Simulation summary

| crystal | space group | case | functional | remark | result |
|---|---|---|---|---|---|
| hafnium nitride | #225 | vacancy-mediated Ga diffusion, at a Hf lattice site with a paired Hf vacancy, rich limits bounded by the pure elements or by spontaneously forming vacancies, no competing compounds included | RPBE on r2SCAN geometries | the same calculation in r2SCAN missed its lab check; diffusion in real samples may be far faster | diffusion activation energy at the equilibrium vacancy concentration under Hf-rich conditions 3.62 eV; diffusion activation energy at the equilibrium vacancy concentration under N-rich conditions 2.85 eV |
| orthorhombic (Pca2_1) Hf0.5Zr0.5O2(001) ferroelectric capacitor with Ti-terminated TiN(111) electrodes at zero bias | - | 8 cation planes thick, ordered alloy, rock-salt TiN strained to fit the film, abrupt single-domain model, polarization counted from cubic fluorite, polarized from bottom to top, with one added O atom in the bottom electrode, one per 79 Å², neutral cell | PBEsol on r2SCAN+rVV10 geometries | not checked against measurements; an electrode reconstructed; the defect may be spread over several sites; the film became distorted at an interface | formation energy of the added O, relative to O2 at 0 K, uncorrected -4.55 eV |
| GaN (P63mc) with Zr on 6.25% of the Ga sites (2.7×10²¹ cm⁻³) | - | periodic array of neutral dopants, at the undoped r2SCAN lattice, no spin-orbit coupling | HSE06 on r2SCAN geometries | not checked against measurements; one dopant per cell can't show mixed charge states; dopant states pin the Fermi level, so the carrier count is an estimate | number of free electrons per dopant atom 0.66 |
| beta-Ga2O3 | C2/m | N on O's site next to a vacancy of O, on the O site with 4 Ga neighbours at a mean 2.01 Å and the O site with 3 Ga neighbours at a mean 1.87 Å, net spin 1 μB at charge +2 and 0 μB at charge +1, in a metastable form at charge +1 | r2SCAN + one-dimensional multiphonon theory with HSE06 coupling | the host also self-traps holes; the repulsion is overstated; such values missed their lab check badly, and real capture can be far faster | σ_p(T = 300 K) for direct multiphonon capture of a hole at a defect of charge +1 6.1e-21 cm² |
| Pd_Si defect 0.6 Å beneath the Co/Si-terminated (100) surface of CoSi | - | - | RPBE on rescaled rev-vdW-DF2 geometries | the same calculation in rev-vdW-DF2 missed its lab check on pure metals; the clean slab may be magnetic | E_f(Pd_Si) with respect to solid Pd and Si 1.53 eV |
| amorphous In-Ga-Zn oxide (In:Ga:Zn = 5:1:3) | - | H atom (neighbours Zn at 1.68 Å (which has 4 O), In at 1.89 Å (5 O); nearest O at 2.40 and 2.60 Å) at interstitial H (charge -1; as H on metal; nearest metals Zn at 1.7 Å, In at 1.9 Å, Zn at 2.6 Å, In at 3.2 Å and In at 3.3 Å) | r²SCAN | such values missed their lab check, which had only other elements; a learned potential made the glass; usually not the lowest form at this charge; includes a lasting rearrangement of the glass | C_Q(²H) 0.063 MHz; quadrupole asymmetry parameter η 0.28 |
| cleavage of the Si–O bond by aqueous OH⁻ in the Si(OSiH3)F2-OSiH3 cluster model of SiO2 | - | +6 explicit H2O, 1 M etchant, associative route, 2nd alternative to the lowest route found | r2SCAN-D4/SMD//B3LYP-D4 | this method missed its lab check | effective activation Gibbs energy at 25 °C (maximum rise above the lowest preceding minimum, reactants included) 59.6 kJ mol⁻¹ |
| gaseous SbFBr | - | name: bromofluoroantimony | G0W0@ωB97X-D3(BJ)//ωB97X-D3(BJ) | not checked against measurements | binding energy of occupied level 13, counted from the highest, with levels of like energy grouped 18.7 eV; binding energy of occupied level 14, counted from the highest, with levels of like energy grouped 24.4 eV; binding energy of occupied level 15, counted from the highest, with levels of like energy grouped 35.7 eV |
| clean Nb(110) slab | - | etch step CF4(g) → CF (on 3 Nb) + 3 F (each on 3 Nb) (CF4 breaking its C-F bond), cell area 1.23 nm² | r2SCAN+rVV10 | - | QTAIM charge of the reacting Nb atom in the transition state 0.02 e; QTAIM charge of the reacting C atom in the transition state 2.38 e; QTAIM charge of the reacting F atom in the transition state -0.70 e |
| amorphous InGaZnO4 cooled from the melt at 270 K/ps | - | O atom (neighbours Ga at 1.80 Å (which has 4 O), Ga at 1.94 Å (4 O), In at 2.11 Å (5 O)), defect-free, quenched sample 6, rearranged to a lower-energy structure, broadened by 1 eV, energy axis aligned to the experimental ZnO peak | r2SCAN with a full core hole | such values missed their lab check; a learned potential made the glass | oxygen K-edge photoabsorption onset (defined by σ reaching 0.25 Mb) 532.30 eV; spectral centroid E_c of the oxygen K-edge absorption in the range 528 to 548 eV 538.78 eV; O K-edge XAS peak position (1st of 3 peaks) 535.2 eV; O K-edge absorption peak energy (2nd of 3 peaks) 539.3 eV; energy of the 3rd of 3 peaks in the O K-edge XAS spectrum 544.9 eV |
| amorphous oxide with a metal composition of In:Ga:Zn = 2:1:3 | - | Ga atom (bonded to 5 O; 3.07 Å from the defect) at interstitial H (charge +1; as a hydroxyl; nearest metals Zn at 2.6 Å, Ga at 2.8 Å, In at 2.8 Å, In at 2.8 Å and Ga at 2.9 Å) | LAK on r2SCAN geometries | such values missed their lab check; a learned potential made the glass; includes a lasting rearrangement of the glass | ⁷¹Ga NMR quadrupolar coupling parameter C_Q -4.2 MHz |
| 4H-silicon carbide | #186 | complex formed by substitutional N on the C site and substitutional Mg on the Si site, 4H polytype, charge 0, spin 1/2, on the hexagonal site of C and the quasi-cubic site of Si, about C1 symmetry, nucleus: Si with 4 C at 1.85 to 1.88 Å, 1.85 Å from the atom with the most spin, mean of 2 alike | HSE | - | Voronoi atomic spin population ρ 0.005 electrons; l = 0 projected spin population in the atom's PAW sphere -0.003 electrons; atomic p spin population ρ_p (PAW sphere) -0.006 electrons; d-projected spin magnetization within the atom's PAW sphere 0.011 electrons |
| C on O's site with added H near the interface of amorphous Al2O3 on β-Ga2O3(-201) | - | 0.8 Å into the β-Ga2O3 from interface 1 | TASK | one site in one model; a metastable level in HSE06; the passivant doesn't stay bonded at the defect; includes a wider rearrangement of the stack; the same calculation in HSE06 missed its lab check | (+4/+3) charge-state transition level above the valence-band edge of β-Ga2O3 1.40 eV; (+3/+2) charge-state transition level above the valence-band edge of β-Ga2O3 2.96 eV |
| zinc oxide | #186 | wurtzite phase, tensile loading along [0001] at a fixed pressure of −2 GPa, remaining stresses relaxed, stress and strain measured from the hydrostatically loaded crystal | r²SCAN | - | ΔV/V_0 at 15% tensile strain 7.8 %; ΔV/V_0 at 15.6% tensile strain 8.6 %; ΔV/V_0 at 16.2% tensile strain 9.3 %; ΔV/V_0 at 17.5% tensile strain 16.1 % |
| P42/nmc tetragonal ZrO2:(V,N), V on 3.12% of cation sites, N on 1.56% of anion sites | - | zero external stress, random alloy modelled by one Zr31VO63N SQS | HSE06 on r2SCAN+rVV10 geometries | the same calculation in r2SCAN+rVV10 missed its lab check | energy relative to the polar orthorhombic Pca2_1 phase 21.4 meV per formula unit |
| Y(OH)2(H2O)-OSi(OH)3 + HF2⁻ reaction in water (Y–O bond breaking, Y silicate cluster model) | - | 3 additional explicit H₂O, etchant at 1 mol L⁻¹, path starting with binding of the new group at the metal center | ωB97M-V/SMD//B3LYP-D4 | this method missed its lab check; includes the metal's uptake of water; the metal may hold too few waters; forms with a further bridge, which can be much lower, were left out | relative electronic energy of TS3 (Y-O scission, separated reactants set to zero) -166.5 kJ mol⁻¹ |
| amorphous In-Ga-Zn oxide (In:Ga:Zn = 1:1:2) | - | Zn atom (with a share of the trapped electrons; neighbours O at 1.97 and 2.09 Å; nearest metal Ga at 2.42 Å; 1.5 Å from the defect) at an O vacancy with one H 3.4 Å away (charge -1; as H on metal; the missing O was bonded to 1 Ga and 3 Zn; the metals nearest to the vacant site are Zn at 1.5 Å, Ga at 1.6 Å, Zn at 2.8 Å, Zn at 3.3 Å and Zn at 3.4 Å) | r²SCAN | such values missed their lab check; a learned potential made the glass; metals trap two of the electrons, and in HSE06 such forms are almost never as stable as charge +1 | zinc-67 quadrupolar coupling C_Q 42.7 MHz; quadrupole asymmetry parameter η 0.51 |
| cubic gallium arsenide | - | substitutional Ag on the Ga site, charge -1, spin 1/2, about C1 symmetry, nucleus: Ga with 4 As at 2.42 to 2.46 Å, 2.42 Å from the atom with the most spin | DD-PBE0 on HSE06 geometries | sensitive to the k-mesh | Voronoi atomic spin population ρ 0.004 electrons |
| CdI2-type hafnium disulfide | - | substitutional Be on the Hf site | DD-RSH-CAM | - | nearest-neighbour Be–S distance, charge state 0 2.09 angstrom; beryllium displacement from the lattice site in the 0 charge state 0.95 angstrom; nearest-neighbour Be–S distance, charge state -2 2.05 angstrom; beryllium displacement from the lattice site in the -2 charge state 1.12 angstrom |
| α-Al2O3(0001) (hydroxylated, bridging OH: 15.3 nm⁻²) | - | band of the symmetric C-H stretch of CH3 bonded to Al (5 modes per cell) at the reacting site after the step O-SiMe3* + Al2Me6 → O-Al2Me5* + SiMe4 (earlier: SiMe3(NMe2) binds at O-H and loses NMe2 as HNMe2), simulation cell of 1.4 nm² | rev-vdW-DF2 | the product may have lower forms | average length of the bonds undergoing the stretching vibration 1.106 angstrom |
| bare W(110) slab | - | Si atom (bonded to C and 3 Cl) of intact adsorbed Si(nPr)Cl3, 0.88 nm⁻² coverage | PBEsol ΔSCF on r2SCAN+rVV10 geometries | not checked against measurements; at best metastable, as a reacted form is lower | core-level Si 2p3/2 binding-energy shift (relative to Si bonded to C and 3 Cl in gaseous Si(nPr)Cl3, after adding the adsorbate-free surface's work function) -1.28 eV |
| CO adsorbed on a bare IrO2(110) slab | - | undissociated, 0.83 molecules/nm² | rev-vdW-DF2 | the thin slab distorts | closest bonding distance of adsorbate C to surface Ir 1.86 angstrom |
| thermal ALD of copper films on the Cu(111) substrate by sequential exposures to [Cu(acac)2] and (CH3)2NNH2 | - | doses: 10 Pa for 2 s then 100 Pa for 10 s, with 5 s purges, acac: acetylacetonate | a mean-field microkinetic model on optB88-vdW//rev-vdW-DF2 (worse than guessing on published processes) | this model missed its lab check; the precursor already loosens a ligand as it lands; the model has no sink for the precursor's carbon, so any that stays limits growth; no sign that the precursor is stable; saturation is unsure, as dense layers rebuild the surface | maximum deposition temperature within the ALD window, scanned from 50 to 400 °C 350 °C |
| H-terminated Ge(001)-(2×1) except at the reaction site | - | reaction PH2* + H* → PH* + H2(g) (elimination from an adsorbed fragment; the group's H leaves with the other site's H) at the two atoms of one dimer (Ge-PH2 and Ge-H), surface supercell of 2.56 nm² | r2SCAN+rVV10 | - | ZPE correction to the barrier -0.12 eV |